[GGA-PBEsol] MoW3 (Pmm2, no. 25): e-ph coupling constant = 0.288, mean free path l_e of conduction electrons at room temperature = 9.798 nm
[GGA-PBEsol] ZnGaHf (Imma, no. 74), in the unit cell of HfGaAl: e-ph coupling constant = 0.309, mean free path l_e of conduction electrons at room temperature = 5.803 nm
[GGA-PBEsol] Ta3TiC4 (Pmmm): e-ph coupling constant = 0.592, mean free path l_e of conduction electrons at room temperature = 5.756 nm
[r²SCAN] PdPtTi6 (Pm-3, no. 200): e-ph coupling constant = 0.699, mean free path l_e of conduction electrons at room temperature = 1.572 nm
[r²SCAN] W6NbTa (Cmmm, no. 65): e-ph coupling constant = 0.176, mean free path l_e of conduction electrons at room temperature = 25.15 nm
[r²SCAN] Pd2Mo (Cmcm, no. 63): e-ph coupling constant = 0.288, mean free path l_e of conduction electrons at room temperature = 8.289 nm
[r²SCAN] RuB (Immm, no. 71): e-ph coupling constant = 0.235, mean free path l_e of conduction electrons at room temperature = 17.05 nm
[GGA-PBEsol] CoRhV6 (Pm-3, no. 200): e-ph coupling constant = 0.337, mean free path l_e of conduction electrons at room temperature = 4.382 nm
[r²SCAN] Ga2NP (P3m1, no. 156), (10-10)-plane biaxial strain: +2.4% (remark: doubtful): e-ph coupling constant = 0.127, mean free path l_e of conduction electrons at room temperature = 34.82 nm
[r²SCAN] AlSc2Mg (Fm-3m, no. 225), in the unit cell of MgY2Al: e-ph coupling constant = 0.233, mean free path l_e of conduction electrons at room temperature = 6.601 nm
[GGA-PBEsol] TaTiSi4 (F222, no. 22): e-ph coupling constant = 0.205, mean free path l_e of conduction electrons at room temperature = 19.69 nm
[r²SCAN] Nb3TaCN (Imm2, no. 44) (remark: doubtful): e-ph coupling constant = 1.599, mean free path l_e of conduction electrons at room temperature = 0.929 nm
[r²SCAN] AgAu3 (Pmm2, no. 25): e-ph coupling constant = 0.226, mean free path l_e of conduction electrons at room temperature = 26.29 nm
[GGA-PBEsol] fcc Ag, (110)-plane biaxial strain: +1.5%: e-ph coupling constant = 0.132, mean free path l_e of conduction electrons at room temperature = 49.72 nm [measured: unstrained Ag (Fm-3m): electron–phonon coupling constant 0.13 (recommended thermodynamic lambda)]
[GGA-PBEsol] W2Ta (Fd-3m, no. 227), in the unit cell of TaV2: e-ph coupling constant = 1.526, mean free path l_e of conduction electrons at room temperature = 1.731 nm
[r²SCAN] CoGa2 (P4/mmm), -1% biaxial strain in the (110) plane: e-ph coupling constant = 0.360, mean free path l_e of conduction electrons at room temperature = 12.65 nm
[r²SCAN] W3NbC4 (Amm2): e-ph coupling constant = 0.382, mean free path l_e of conduction electrons at room temperature = 8.409 nm
[GGA-PBEsol] GaSc2Mg (Fm-3m, no. 225): e-ph coupling constant = 0.181, mean free path l_e of conduction electrons at room temperature = 7.030 nm
[r²SCAN] WP4 (C2/c, no. 15) (remark: doubtful): e-ph coupling constant = 0.109, mean free path l_e of conduction electrons at room temperature = 29.59 nm
[GGA-PBEsol] InPd (P213, no. 198): e-ph coupling constant = 0.277, mean free path l_e of conduction electrons at room temperature = 12.58 nm
[r²SCAN] RuAgZn2 (Fm-3m): e-ph coupling constant = 0.103, mean free path l_e of conduction electrons at room temperature = 29.32 nm
[r²SCAN] TiSi4TaC6 (P3m1, no. 156), (10-10)-plane biaxial strain: +2.4% (remark: doubtful): e-ph coupling constant = 0.758, mean free path l_e of conduction electrons at room temperature = 3.240 nm
[r²SCAN] Ca2PdAu (Fm-3m): e-ph coupling constant = 0.349, mean free path l_e of conduction electrons at room temperature = 11.55 nm
[r²SCAN] ZnRu2W (Fm-3m, no. 225): e-ph coupling constant = 0.117, mean free path l_e of conduction electrons at room temperature = 21.46 nm